Computed values

Crystal; Symmetry; System; Method; Remark; Result
Ta; Im-3m; unsupported (110) film with a thickness of 1.17 nm, made, 5-atomic-layer film with current flowing along [1-1-1] at 300 K; PBEsol + non-self-consistent spin-orbit coupling on rescaled r²SCAN geometries; not checked against measurements; "Sharvin conductance per width G_Sh/W at a Fermi-level offset of -0.2 eV 22.1 G₀/nm; Sharvin conductance per width G_Sh/W at a Fermi-level offset of -0.1 eV 20.2 G₀/nm; Sharvin conductance per width G_Sh/W at a Fermi-level offset of +0.1 eV 19.0 G₀/nm; Sharvin conductance per width G_Sh/W at a Fermi-level offset of +0.2 eV 18.5 G₀/nm"
NiAl; Pm-3m; unsupported (110) film with a thickness of 0.61 nm, made, 3 atomic layers thick, top surface covered by an ordered fluorine overlayer at 8.6 atoms nm⁻², T = 300 K, current ∥ [001]; PBEsol on rescaled r²SCAN geometries; not checked against measurements; "Sharvin conductance per width G_Sh/W at a Fermi-level offset of -0.2 eV 6.08 G₀/nm; Sharvin conductance per width G_Sh/W at a Fermi-level offset of -0.1 eV 5.99 G₀/nm; Sharvin conductance per width G_Sh/W at a Fermi-level offset of +0.1 eV 7.28 G₀/nm; Sharvin conductance per width G_Sh/W at a Fermi-level offset of +0.2 eV 6.91 G₀/nm"
Al; Fm-3m; unsupported (110) film with a thickness of 1.83 nm, made, 13-atomic-layer film with current flowing along [001] at 300 K; r²SCAN; not checked against measurements; "conductance per unit width in the ballistic limit 28.5 G₀/nm; ballistic conductance per unit cross-sectional area 1.20 ×10¹⁵ S/m²; ratio of ballistic conductance per cross-sectional area to that of the bulk 0.816; σ/σ_bulk (same constant τ) 0.728"
Al3Sc; Pm-3m; unsupported (100) film with a thickness of 1.02 nm, made, conduction along [010] at 300 K, 5 layers of atoms, each face ending in aluminum; PBEsol on rescaled r²SCAN geometries; not checked against measurements; "Sharvin conductance per width G_Sh/W at a Fermi-level offset of -0.2 eV 6.83 G₀/nm; Sharvin conductance per width G_Sh/W at a Fermi-level offset of -0.1 eV 5.92 G₀/nm; Sharvin conductance per width G_Sh/W at a Fermi-level offset of +0.1 eV 8.28 G₀/nm; Sharvin conductance per width G_Sh/W at a Fermi-level offset of +0.2 eV 8.76 G₀/nm"
CoSi2; Fm-3m; unsupported (100) film with a thickness of 1.24 nm, made, thickness 9 atomic layers, two Si-terminated surfaces, plus an ordered top-side Cl adlayer, areal density 7.1 at./nm², T = 300 K, I ∥ [001]; PBEsol on rescaled r²SCAN geometries; not checked against measurements; "conductance per unit width in the ballistic limit 12.5 G₀/nm; ballistic conductance per unit cross-sectional area 0.779 ×10¹⁵ S/m²; ratio of ballistic conductance per cross-sectional area to that of the bulk 0.966; σ/σ_bulk (same constant τ) 0.741; fraction of the adsorbate-free film's ballistic conductance along the same lattice direction 0.839"
Os; P6_3/mmc; unsupported (11-20) film with a thickness of 1.78 nm, made, 13-atomic-layer film with current flowing along [1-100] at 300 K; PBEsol + non-self-consistent spin-orbit coupling on rescaled r²SCAN geometries; "not checked against measurements; the relaxation wasn't fully converged; functionals differ widely on its moments"; "Sharvin conductance per width G_Sh/W at a Fermi-level offset of -0.2 eV 11.4 G₀/nm; Sharvin conductance per width G_Sh/W at a Fermi-level offset of -0.1 eV 11.7 G₀/nm; Sharvin conductance per width G_Sh/W at a Fermi-level offset of +0.1 eV 11.2 G₀/nm; Sharvin conductance per width G_Sh/W at a Fermi-level offset of +0.2 eV 11.4 G₀/nm"
TiSi2; Fddd; free-standing 1.7 nm thick (001) film, with a the shortest axis and c the longest, 8 atomic layers, with 5.1 H atoms/nm² adsorbed in an ordered layer on the top face, 300 K, current along [100]; r²SCAN; not checked against measurements; "conductance per unit width in the ballistic limit 10.4 G₀/nm; ballistic conductance per unit cross-sectional area 0.472 ×10¹⁵ S/m²; ratio of ballistic conductance per cross-sectional area to that of the bulk 0.705; σ/σ_bulk (same constant τ) 0.512; fraction of the adsorbate-free film's ballistic conductance along the same lattice direction 0.907"
RuAl; Pm-3m; unsupported (100) film with a thickness of 1.94 nm, made, conduction along [011] at 300 K, 13 layers of atoms, each face ending in aluminum; RPBE on rescaled r²SCAN geometries; not checked against measurements; "conductance per unit width in the ballistic limit 25.5 G₀/nm; ballistic conductance per unit cross-sectional area 1.01 ×10¹⁵ S/m²; ratio of ballistic conductance per cross-sectional area to that of the bulk 0.758; σ/σ_bulk (same constant τ) 0.751"
Ir; Fm-3m; free-standing 0.95 nm thick (110) film, 7 atomic layers, 300 K, current along [001]; PBEsol on rescaled r²SCAN geometries; not checked against measurements; "Sharvin conductance per width G_Sh/W at a Fermi-level offset of -0.2 eV 17.9 G₀/nm; Sharvin conductance per width G_Sh/W at a Fermi-level offset of -0.1 eV 18.4 G₀/nm; Sharvin conductance per width G_Sh/W at a Fermi-level offset of +0.1 eV 14.8 G₀/nm; Sharvin conductance per width G_Sh/W at a Fermi-level offset of +0.2 eV 14.7 G₀/nm"
MoSi2; I4/mmm; unsupported (101) film with a thickness of 0.59 nm, made, 6-atomic-layer slab, both surfaces Si-terminated, unrelaxed spacing of 0.99 Å to the subsurface Mo layer, ordered H adlayer (7.4 atoms/nm²) on the top surface, T = 300 K, transport along [1-1-1]; PBEsol on rescaled r²SCAN geometries; not checked against measurements; "conductance per unit width in the ballistic limit 2.92 G₀/nm; ballistic conductance per unit cross-sectional area 0.383 ×10¹⁵ S/m²; ratio of ballistic conductance per cross-sectional area to that of the bulk 2.46; σ/σ_bulk (same constant τ) 1.26; fraction of the adsorbate-free film's ballistic conductance along the same lattice direction 0.646"
Rh; Fm-3m; unsupported (100) film with a thickness of 0.76 nm, made, 4 atomic layers thick, top surface covered by an ordered fluorine overlayer at 6.9 atoms nm⁻², T = 300 K, current ∥ [001]; r²SCAN; "not checked against measurements; magnetic here, unlike the bulk, perhaps spuriously; functionals differ widely on its moments"; "Sharvin conductance per width G_Sh/W at a Fermi-level offset of -0.2 eV 16.7 G₀/nm; Sharvin conductance per width G_Sh/W at a Fermi-level offset of -0.1 eV 15.5 G₀/nm; Sharvin conductance per width G_Sh/W at a Fermi-level offset of +0.1 eV 13.7 G₀/nm; Sharvin conductance per width G_Sh/W at a Fermi-level offset of +0.2 eV 13.1 G₀/nm"
WSi2; I4/mmm; unsupported (110) film with a thickness of 0.91 nm, made, 4-atomic-layer film with current flowing along [1-1-1] at 300 K; PBEsol + non-self-consistent spin-orbit coupling on rescaled r²SCAN geometries; not checked against measurements; "conductance per unit width in the ballistic limit 6.55 G₀/nm; ballistic conductance per unit cross-sectional area 0.559 ×10¹⁵ S/m²; ratio of ballistic conductance per cross-sectional area to that of the bulk 3.41; σ/σ_bulk (same constant τ) 1.77"
IrAl; Pm-3m; free-standing 2.96 nm thick (110) film, 14 atomic layers, 300 K, current along [1-10]; RPBE on rescaled r²SCAN geometries; not checked against measurements; "conductance per unit width in the ballistic limit 10.5 G₀/nm; ballistic conductance per unit cross-sectional area 0.272 ×10¹⁵ S/m²; ratio of ballistic conductance per cross-sectional area to that of the bulk 0.846; σ/σ_bulk (same constant τ) 0.673"
Cu3Al; Pmmn; unsupported (100) film with a thickness of 0.21 nm, made, at 300 K with current in the [010] direction, thickness of 1 atomic layer, axes chosen so that b is longer than a; PBEsol on rescaled r²SCAN geometries; not checked against measurements; "conductance per unit width in the ballistic limit 3.78 G₀/nm; ballistic conductance per unit cross-sectional area 1.40 ×10¹⁵ S/m²; ratio of ballistic conductance per cross-sectional area to that of the bulk 1.46; σ/σ_bulk (same constant τ) 1.42"
TaAs; I41md; free-standing 1.72 nm thick (100) film, 10 atomic layers, 300 K, current along [010]; PBEsol on rescaled r²SCAN geometries; not checked against measurements; "Sharvin conductance per width G_Sh/W at a Fermi-level offset of -0.2 eV 4.11 G₀/nm; Sharvin conductance per width G_Sh/W at a Fermi-level offset of -0.1 eV 4.55 G₀/nm; Sharvin conductance per width G_Sh/W at a Fermi-level offset of +0.1 eV 2.89 G₀/nm; Sharvin conductance per width G_Sh/W at a Fermi-level offset of +0.2 eV 4.42 G₀/nm"
Cu; Fm-3m; free-standing 0.76 nm thick (110) film, 6 atomic layers, with 5.5 N atoms/nm² adsorbed in an ordered layer on the top face, 300 K, current along [001]; PBEsol on rescaled r²SCAN geometries; not checked against measurements; "Sharvin conductance per width G_Sh/W at a Fermi-level offset of -0.2 eV 6.34 G₀/nm; Sharvin conductance per width G_Sh/W at a Fermi-level offset of -0.1 eV 5.77 G₀/nm; Sharvin conductance per width G_Sh/W at a Fermi-level offset of +0.1 eV 5.33 G₀/nm; Sharvin conductance per width G_Sh/W at a Fermi-level offset of +0.2 eV 6.14 G₀/nm"
Mo; Im-3m; unsupported (100) film with a thickness of 0.63 nm, made, 4-atomic-layer film with current flowing along [011] at 300 K; r²SCAN; "not checked against measurements; magnetic here, unlike the bulk, perhaps spuriously; functionals differ widely on its moments"; "Sharvin conductance per width G_Sh/W at a Fermi-level offset of -0.2 eV 10.2 G₀/nm; Sharvin conductance per width G_Sh/W at a Fermi-level offset of -0.1 eV 9.42 G₀/nm; Sharvin conductance per width G_Sh/W at a Fermi-level offset of +0.1 eV 8.45 G₀/nm; Sharvin conductance per width G_Sh/W at a Fermi-level offset of +0.2 eV 7.81 G₀/nm"
W; Im-3m; unsupported (111) film with a thickness of 1.19 nm, made, 13-atomic-layer film with current flowing along [1-21] at 300 K; PBEsol on rescaled r²SCAN geometries; not checked against measurements; "conductance per unit width in the ballistic limit 7.24 G₀/nm; ballistic conductance per unit cross-sectional area 0.474 ×10¹⁵ S/m²; ratio of ballistic conductance per cross-sectional area to that of the bulk 0.501; σ/σ_bulk (same constant τ) 0.230"
Ru; P63/mmc; free-standing 0.7 nm thick (10-10) film, 6 atomic layers, both faces Ru-terminated and cut 0.78 Å above the next layer, with 8.7 O atoms/nm² adsorbed in an ordered layer on the top face, 300 K, current along [1-210]; r²SCAN; "not checked against measurements; magnetic here, unlike the bulk, perhaps spuriously; functionals differ widely on its moments"; "conductance per unit width in the ballistic limit 12.4 G₀/nm; ballistic conductance per unit cross-sectional area 1.36 ×10¹⁵ S/m²; ratio of ballistic conductance per cross-sectional area to that of the bulk 0.934; σ/σ_bulk (same constant τ) 0.630; percentage of ballistic conductance carried by majority-spin electrons 53 %; fraction of the adsorbate-free film's ballistic conductance along the same lattice direction 0.839"
TiN; Fm-3m; unsupported (100) film with a thickness of 1.48 nm, made, 7-atomic-layer film with current flowing along [011] at 300 K; PBEsol on rescaled r²SCAN geometries; not checked against measurements; "Sharvin conductance per width G_Sh/W at a Fermi-level offset of -0.2 eV 21.5 G₀/nm; Sharvin conductance per width G_Sh/W at a Fermi-level offset of -0.1 eV 22.9 G₀/nm; Sharvin conductance per width G_Sh/W at a Fermi-level offset of +0.1 eV 25.7 G₀/nm; Sharvin conductance per width G_Sh/W at a Fermi-level offset of +0.2 eV 27.4 G₀/nm"
PtSi; Pnma; unsupported (100) film with a thickness of 0.56 nm, made, [001] transport at 300 K, 8 atomic layers, two Si-terminated surfaces with an as-cut outer Si–Pt interlayer distance of 0.96 Å; RPBE on rescaled r²SCAN geometries; not checked against measurements; "conductance per unit width in the ballistic limit 5.02 G₀/nm; ballistic conductance per unit cross-sectional area 0.685 ×10¹⁵ S/m²; ratio of ballistic conductance per cross-sectional area to that of the bulk 1.78; σ/σ_bulk (same constant τ) 1.34"
CuAl2; I4/mcm; free-standing 1.1 nm thick (100) film, 11 atomic layers, both faces Al-terminated and cut 1.09 Å above the next Al layer, 300 K, current along [001]; PBEsol on rescaled r²SCAN geometries; not checked against measurements; "conductance per unit width in the ballistic limit 14.4 G₀/nm; ballistic conductance per unit cross-sectional area 1.01 ×10¹⁵ S/m²; ratio of ballistic conductance per cross-sectional area to that of the bulk 0.886; σ/σ_bulk (same constant τ) 0.782"
MoP; P-6m2; unsupported (0001) film with a thickness of 1.11 nm, made, conduction along [11-20] at 300 K, 7 layers of atoms, each face ending in phosphorus; r²SCAN; "not checked against measurements; very sensitive to the Fermi level"; "Sharvin conductance per width G_Sh/W at a Fermi-level offset of -0.2 eV 8.14 G₀/nm; Sharvin conductance per width G_Sh/W at a Fermi-level offset of -0.1 eV 4.47 G₀/nm; Sharvin conductance per width G_Sh/W at a Fermi-level offset of +0.1 eV 5.67 G₀/nm; Sharvin conductance per width G_Sh/W at a Fermi-level offset of +0.2 eV 8.16 G₀/nm"
TaN; P-6m2; unsupported (0001) film with a thickness of 0.72 nm, made, thickness 5 atomic layers, two Ta-terminated surfaces, plus an ordered top-side O adlayer, areal density 6.7 at./nm², T = 300 K, I ∥ [11-20]; PBEsol + non-self-consistent spin-orbit coupling on rescaled r²SCAN geometries; "not checked against measurements; a slightly lower magnetic state may exist"; "conductance per unit width in the ballistic limit 7.45 G₀/nm; ballistic conductance per unit cross-sectional area 0.804 ×10¹⁵ S/m²; ratio of ballistic conductance per cross-sectional area to that of the bulk 42.3; σ/σ_bulk (same constant τ) 41.5"